Computed values

* Ru(CO)₂(NH₃)⁻ + CO channel of dissociative attachment to Ru(CO)₃(NH₃) in the gas phase: PBE0-D3(BJ)//ωB97X-D3(BJ) (remark: not checked against measurements) thermochemical reaction threshold ΔE(0 K) 1.18 eV
* gas-phase dissociative electron attachment e⁻ + WOF4(NHMe2) → WF4(NHMe2) + O⁻: B2GP-PLYP-D3(BJ)//ωB97X-D3(BJ) (remark: not checked against measurements) thermochemical reaction threshold ΔE(0 K) 6.10 eV
* gas-phase negative ion formation via e⁻ + ZrOBr₂ → ZrBr₂⁻ + O: B2GP-PLYP-D3(BJ)//ωB97X-D3(BJ) (remark: not checked against measurements; a ground state's spin is unsure) thermochemical reaction threshold ΔE(0 K) 6.18 eV
* gas-phase dissociative electron attachment e⁻ + InHMe2 → InHMe + CH3⁻: ωB97M-V//ωB97X-D3(BJ) (remark: not checked against measurements) thermochemical reaction threshold ΔE(0 K) 2.70 eV